Compound	Space group	Case	Theory	Remark	Result
magnesium monoxide	-	Sn incorporated on the Mg sublattice, charge state 0, 1×10²⁰ defects per cm³	HSE06 (partly with r2SCAN force constants) + T-matrix and Boltzmann transport	the same calculation in r2SCAN missed its lab check	mean phonon-defect scattering rate (2 THz) 2.4 ns⁻¹; mean phonon-defect scattering rate (3 THz) 39 ns⁻¹; mean phonon-defect scattering rate (4 THz) 420 ns⁻¹; mean phonon-defect scattering rate (6 THz) 170 ns⁻¹; mean phonon-defect scattering rate (8 THz) 140 ns⁻¹; mean phonon-defect scattering rate (12 THz) 180 ns⁻¹
4H-SiC	P63mc	Ni on C's site, 4H polytype, quasi-cubic (k) C site, charge +2, Ni relaxed off the site, like an interstitial beside a vacancy, no free-carrier scattering, 1e20 defects/cm³	PBEsol (partly with r2SCAN force constants) + T-matrix and Boltzmann transport	the same calculation in r2SCAN missed its lab check on dopants that give free carriers; the defect's scattering is probably a little low; from a small supercell, whose images affect the defect strongly	mean phonon-defect scattering rate (2 THz) 1.9 ns⁻¹; mean phonon-defect scattering rate (3 THz) 190 ns⁻¹; mean phonon-defect scattering rate (4 THz) 50 ns⁻¹; mean phonon-defect scattering rate (6 THz) 190 ns⁻¹; mean phonon-defect scattering rate (8 THz) 160 ns⁻¹; mean phonon-defect scattering rate (12 THz) 160 ns⁻¹
monoclinic HfO2	P21/c	interstitial Li, charge +1, no free-carrier scattering, 1e20 defects/cm³	HSE06 (partly with r2SCAN force constants) + T-matrix and Boltzmann transport	the same calculation in r2SCAN missed its lab check on dopants that give free carriers; the defect's scattering is probably a little low; the host's anharmonic force constants fit less well than usual; rough, as an atom is too loosely held to be harmonic	mean phonon-defect scattering rate (1.5 THz) 0.82 ns⁻¹; mean phonon-defect scattering rate (2 THz) 3.6 ns⁻¹; mean phonon-defect scattering rate (3 THz) 38 ns⁻¹; mean phonon-defect scattering rate (4 THz) 37 ns⁻¹; mean phonon-defect scattering rate (6 THz) 66 ns⁻¹; mean phonon-defect scattering rate (8 THz) 73 ns⁻¹
cubic boron monoarsenide	F-43m, no. 216	Y incorporated on the B sublattice, charge state 0, off-center Y resembling a vacancy-interstitial pair, defect density 1e20 cm⁻³	r2SCAN + T-matrix and Boltzmann transport	this method missed its lab check	mean phonon-defect scattering rate (1.5 THz) 1.6 ns⁻¹; mean phonon-defect scattering rate (2 THz) 8.8 ns⁻¹; mean phonon-defect scattering rate (3 THz) 150 ns⁻¹; mean phonon-defect scattering rate (4 THz) 130 ns⁻¹; mean phonon-defect scattering rate (6 THz) 97 ns⁻¹; mean phonon-defect scattering rate (8 THz) 100 ns⁻¹